Simulation summary

DFT-PBE predicts that a Se-on-Br substitution (Se_Br) (site 1 of 2) in Li3Cl2Br (P3m1, #156) (doped with 12.5% selenium) has a cell length a of 3.999 Å, a c-axis lattice parameter of 19.57 Å, a ⟨d⟩ from the doped site to its 4 NNs of 2.572 Å and a relative change in mean atomic volume of -0.040 %.
LAK gives alpha-GeTe (R3m) (remark: doubtful: it includes the strain energy of another functional's geometry) a formation enthalpy of 0.07 eV/atom. When it is measured, the formation enthalpy is -7.8 kcal/mol (298 K).
DFT-HSE06 gives the (100) surface of rutile tin(IV) oxide (P4_2/mnm, #136) (slab thickness = 4.8 Å) a theoretical E_g of 3.17 eV. In experiments on bulk SnO2 (rutile, P42/mnm), the band gap is 3.59 eV (direct forbidden).
EAM (force field) gives the (001) surface of intermetallic WMo6 (C2/m, #12) (slab thickness = 10.4 Å) a specific surface energy of 2.59 J/m².
DFT-r2SCAN gives a neutral Mg monovacancy (V_Mg) (next to 10 Mg and 2 Sb) in Mg14AgSb (magnesium silver antimonide) (P-6m2, #187) (32-atom simulation cell) an average DOS within approximately ±0.4 eV of the Fermi level of 0.387 states/eV per atom.
DFT-PBEsol predicts that the (11-20) surface of MgZn2S3 (magnesium zinc sulfide) (R3m, #160) (slab thickness = 7.7 Å) has a conduction band minimum below the vacuum level of 3.39 eV.
PET-OMat-S (machine-learned potential) gives a neutral Al monovacancy (V_Al) (site 7 of 7) in intermetallic Ti2TaNi2Al11 (P4mm, #99) (relative to the pure elements, supercell of 32 atoms) a formation energy of 0.37 eV.
DFT-r2SCAN gives a Si-on-As substitution (Si_As) (site 3 of 3) in Ga2Al2As3P (Pm, #6) (doped with 8.33% silicon) a theoretical maximum gap around the Fermi energy of 1.088 eV and a theoretical E_LUMO − E_HOMO of 0.000 eV.
DFT-PBEsol predicts that intermetallic ScHf3 (P6_3/mmc, #194) has a theoretical E_g of 0.00 eV.
MACE-MPA-0 (machine-learned potential) gives a neutral N vacancy (site 3 of 6) in YScAlN3 (Pm) (24-atom cell, from the pure elements) a formation energy of 2.95 eV.
r²SCAN+D3(BJ) gives a sheet of α-AgF2 (Pbca) (1 layer) an energy of cleavage of 0.69 J/m².
PBE+D3 gives a sheet of InGaS2 (indium gallium sulfide) (P6_3mc, #186) (3L) (remark: doubtful) an ionization energy of 6.29 eV.
DFT-PBEsol gives the (001) surface of Al2Cu (C2/m) (18.0 Å film) an average DOS within approximately ±0.2 eV of the Fermi level of 0.347 states/eV per atom.
DFT-r2SCAN gives the (10-10) surface of PtTe (platinum telluride) (P6_3/mmc, #194) (slab thickness = 14.6 Å) (remark: doubtful: it includes the strain energy of another functional's geometry) a specific surface energy of 0.36 J/m².
DFT-PBEsol predicts that YSc3Si6N8O6 (Cm, #8) has a CBM effective mass of 1.01 m₀.
DFT-PBEsol gives CrB-type ScSi (Cmcm) a mean atomic volume of 17.6 Å³/atom.